1. freestanding AlN thin film with (10-10) orientation and 6 cation layers derived from the wurtzite structure (P63mc), 1 Y_Al in a bare 3×2 cell of 92 Å², dopants in the first subsurface cation layer: r2SCAN+rVV10 (remark: this method missed its lab check) Y seg. energy vs. mid-slab position (favourable when negative) -0.382 eV per Y
2. gaseous AlMe2(OAc), name: (acetato)dimethylaluminium: binary-encounter-Bethe (BEB) theory on G0W0 levels//ωB97X-D3(BJ) (remark: not checked against measurements) ionization rate constant Kiz for Maxwellian electrons at Te = 2 eV 2.8e-16 m³/s, ionization rate constant Kiz for Maxwellian electrons at Te = 3 eV 2.6e-15 m³/s, ionization rate constant Kiz for Maxwellian electrons at Te = 5 eV 1.9e-14 m³/s, ionization rate constant Kiz for Maxwellian electrons at Te = 10 eV 1.1e-13 m³/s
3. monoclinic zirconium dioxide (P21/c), molybdenum atom occupying a zirconium lattice site, charge 0, spin 1, about C1 symmetry, nucleus: O with 1 Mo at 2.12 Å and 3 Zr at 2.16 to 2.26 Å, 2.12 Å from the atom with the most spin: DD-PBE0 on HSE06 geometries isotropic part of the ¹⁷O hyperfine tensor -0.23 MHz, anisotropic part b of the ¹⁷O hyperfine interaction (A∥ = a_iso + 2b) -2.53 MHz, nuclear quadrupole coupling constant of ¹⁷O -2.10 MHz, N↑ − N↓ in the atom's Voronoi cell 0.045 electrons
4. Hf0.5Zr0.5O2 (polar orthorhombic Pca2₁) doped with La on 12.5% of the cation sublattice and charge-balanced by vacancies on 3.12% of O sites, epitaxially strained to the (001) plane of the polar phase at 0% biaxial strain, in its own lowest-energy orientation, single Hf14Zr14La4O62 SQS: r2SCAN+rVV10 effective number of nearest neighbors of O 3.2, average length of bonds to O 2.145 Å
5. the reaction Co(Me-amd)2* → Co(Me-amd)* + Me-amd* on Si-terminated CoSi2(111) precovered with 8.1 Cl per nm², 1.49 nm² cell, Me-amd: N,N'-dimethylacetamidinate: harmonic transition-state theory on RPBE//rev-vdW-DF2 (remark: the surface itself rearranges; the layer rearranges into a higher form than its reference, and a lower one may exist; only an estimate, as no saddle converged; may be too fast, as any rise to the separated fragments isn't counted) common logarithm of the reaction probability per surface collision from the gas phase at 300 °C, layer blocking not included -46.7
6. Ti-doped m-HfO2 (P21/c), 12.5 cat% Ti, epitaxially strained to the (111) plane of the polar phase at +2% biaxial strain, in its own lowest-energy orientation, single Hf28Ti4O64 SQS: HSE06 on r2SCAN+rVV10 geometries (remark: not checked against measurements) shift of the highest occupied level from its position in the polar Pca2_1 film, using anion alignment -0.06 eV, CBO with respect to the polar Pca21 film, aligned at the anions 0.08 eV
7. the reaction Si2H6* → 2 SiH3* on Si-terminated tetragonal WSi2(112) precovered with 4.0 N(CH3)2 per nm², 1.24 nm² cell: rev-vdW-DF2 (remark: DFT didn't follow the whole path) length of the breaking Si-Si bond at the TS 2.54 Å, magnitude of the imaginary frequency at the transition state in the rigid-slab approximation 153 cm⁻¹, net adsorbate charge at the transition state from Bader analysis -0.05 e, zero-point energy correction to the forward activation energy 0.02 eV
8. gallium zinc oxide (amorphous, 5 Ga per 1 Zn), O atom (bonded to 2 Ga and 1 Zn; 2.89 Å from the defect) at interstitial H (charge -1; as H on metal; nearest metals Ga at 1.5 Å, Ga at 2.7 Å, Ga at 2.8 Å, Ga at 3.2 Å and Zn at 3.4 Å): HSE06 on r2SCAN geometries (remark: such values missed their lab check; a learned potential made the glass; usually not the lowest form at this charge) ¹⁷O quadrupolar coupling constant C_Q 5.55 MHz
9. wurtzite ZnO (P63mc), Cu on Zn's site next to S on O's site, charge +1, spin 1, about Cs symmetry, nucleus: S with 1 Cu at 2.24 Å and 3 Zn at 2.29 Å, part of the defect, 2.24 Å from the atom with the most spin: PBEsol on HSE06 geometries (remark: another electronic state than HSE06's; the isotropic part lacks core polarization) isotropic component of the sulfur-33 hyperfine interaction 18.5 MHz, ³³S axial hyperfine coupling constant b (where A∥ = a + 2b) 13.9 MHz
10. HfZrO4 (Pc), La on Zr's site next to a vacancy of O, polar orthorhombic phase, Hf and Zr in alternate (001) planes, charge -1, on the O site with 2 Zr at 2.04 to 2.16 Å and 1 Hf at 2.13 Å, atom: Zr with 6 O at 2.03 to 2.27 Å, 2.2 Å from the defect: r2SCAN (remark: the vacancy's electrons may be shared out unevenly) ground-state Bader charge of Zr 2.20 e, Bader charge difference Δq of Zr (defective minus pristine crystal) -0.47 e
11. third transition state for Mo–O bond cleavage in MoO2(OH)-OMoO2OH (MoO3 cluster model) by H3PO4 in water, no further explicit waters, etchant at 1 mol/L, a path on which the metal first binds the new group; at this point: Mo-O breaks: B3LYP-D4/C-PCM Mo(central)–O(leaving) bond length 3.141 Å, magnitude of the imaginary frequency ν‡ 48 cm⁻¹
12. ZnS (zinc sulphide) (F-43m), interstitial silver at the 30° Shockley partial with an zinc core, Burgers vector 1/6⟨112⟩, line along ⟨110⟩, glide plane (111), core structure: glide set, unreconstructed, one defect per 15.2 Å of line: HSE06 on r2SCAN geometries (remark: not checked against measurements) stable q (core site, EF − EV = Eg/2) 1 e, lowest-formation-energy charge state in the bulk crystal, EF at midgap 1 e, Fermi level above the bulk VBM at which the defect in the bulk changes between charge states +1 and -1 3.23 eV
13. Al transport along the Σ5 (001) twist grain boundary in fcc Cu: RPBE (remark: the same calculation in r2SCAN missed its lab check; may depend on the cell's width) Q along [-130] (formation + migration) 0.76 eV, activation energy in the easiest direction minus the bulk value -0.87 eV, Qgb − Qv + E_seg (minimum over directions, E_seg < 0 for segregation) -0.92 eV
14. a-InGaZnO (In:Ga:Zn = 2:1:2), Ga atom (bonded to 4 O; 3.25 Å from the defect) at an O vacancy (charge +2; the missing O was bonded to 1 In and 3 Zn; nearest metals Zn at 1.9 Å, Zn at 2.4 Å, Zn at 2.4 Å, In at 2.6 Å and Zn at 3.1 Å): LAK on r2SCAN geometries (remark: such values missed their lab check; a learned potential made the glass) ⁷¹Ga QCC (C_Q) 12.2 MHz
15. wurtzite AlN (P63mc), Ga on Al's site next to S on N's site, charge 0, spin 1/2, about Cs symmetry, nucleus: N with 3 Al at 1.86 to 1.88 Å and 1 Ga at 1.97 Å, 1.97 Å from the atom with the most spin: DD-PBE0 on HSE06 geometries ¹⁴N isotropic hyperfine coupling constant 39.2 MHz, ¹⁴N dipolar HFCC A_dip (A∥ = A_iso + 2A_dip) 2.74 MHz, e²Qq/h (¹⁴N) 0.95 MHz, N↑ − N↓ in the atom's Voronoi cell 0.066 electrons
16. Si-O bond-breaking reaction in wet etching of borosilicate glass (modeled as a Si(OH)3-OB(OH)2 cluster) by aqueous H2PO4⁻, associative pathway, 3 additional explicit waters, etchant concentration 1 mol/L: ωB97M-V/SMD//B3LYP-D4 (remark: this method missed its lab check) maximum Gibbs energy rise from the reactants or any minimum to a later transition state at 25 °C 52.8 kJ mol⁻¹, log10(k_Eyring/s⁻¹) per bond at 25 °C with 1 mol/L etchant 3.5, log_10 of the second-order transition-state theory rate constant per bond in M⁻¹ s⁻¹ (25 °C, dilute limit) 3.5
17. uncovered, distorted (100) face of TaN in its cubic phase, surface Ta atom (bonded to 5 N, and to F of the adsorbate; 0.6 Å below the adsorbate-free surface's top heavy atom; one of 2 alike) beside intact adsorbed BF3, θ = 0.65 nm⁻²: RPBE ΔSCF on r2SCAN+rVV10 geometries (remark: its lab check passed, but had no case like this; the thin slab distorts; the surface is metastable, as it has a lower form; the slab is probably too thin, so it may be 0.4 eV off) Ta 4f7/2 BE shift from the substrate signal -0.09 eV
18. rhombohedral perovskite LAO, carbon in an interstitial position: DD-RSH-CAM (remark: a lower state may be missing; a further charge may be stable; this method missed its lab check) maximum stable charge state 4 e, q_min (lowest stable charge state) -2 e
19. ordered In0.5Al0.5P (P-4m2), carbon atom occupying an indium lattice site: HSE06 (remark: a charge may not be stable; this method missed its lab check on levels) E_ZPL (hole capture, initial charge 0) 1.40 eV, E_rel (h⁺ capture at q = 0) 0.95 eV, ⟨ħω⟩ (h⁺ capture, initial q = 0) 16 meV, lower-bound Huang-Rhys factor for capture of a hole by the defect with charge 0 60.8, classical activation barrier to radiationless hole capture at a centre of charge 0 0.05 eV
20. S at the asymmetric 104° grain boundary (2 -3 5)/(-1 0 -1) in MnP-type NiSi, lowest-energy configuration found, 3.16 solute atoms/nm²: RPBE (remark: not checked against measurements; the solute changed the boundary's structure; counted from an added atom in the bulk, though it's lower there on a host's site; a lower structure may exist) segregation energy from an interstitial site in bulk NiSi (negative if bound) (mean per solute atom) -2.92 eV
21. W2N (ditungsten nitride) (I41/amd), cobalt atom occupying a tungsten lattice site: r2SCAN (remark: not checked against measurements; the host's order may not be its lowest; the ideal crystal is unstable in this method) heat of solution of cobalt (references: bulk Co and bulk W) -0.03 eV
22. Co(CO)2(NO)·NC5H5 → Co(CO)2(NO) + NC5H5 (gas phase), py: pyridine: PBE0-D3(BJ)//ωB97X-D3(BJ) (remark: not checked against measurements) bond dissociation energy (BDE) at 0 K 1.12 eV
23. a (111) superlattice of perovskite SrZrO3 and BaZrO3, 2 and 2 cation planes in turn, stress-free, space group P-1, pseudocubic axes a ≤ b ≤ c, single domain at 0 K and fixed strain: r2SCAN+rVV10 with PBEsol's Born charges and ε∞ (remark: not checked against measurements) mean static dielectric constant ε0 43.6, cross-plane static dielectric constant κ 60.0, εa(0) 42.9, static dielectric tensor component εbb 44.2, static relative permittivity along the c axis 43.7
24. reaction AlCpCl2* → AlCpCl* + Cl* on Al-terminated NiAl(100): RPBE//rev-vdW-DF2 ETS relative to the gas-phase reactant -1.37 eV